Calculations on a regular Si-O bond near the interface of SiO2 on Si(001) (0.5 Å into the Si from interface 1, total charge 0, reaction: Si-O + H2 → Si-H + H-O) with HISS (remark: one path at one site in one model; not checked against measurements) yield an initial-state energy, EIS, with the lone neutral site and H2 in the gas phase as the energy zero of 0.12 eV, a transition-state energy relative to the isolated neutral site and gas-phase H2 of 2.36 eV and an EFS relative to neutral site + H2(g) of 1.16 eV.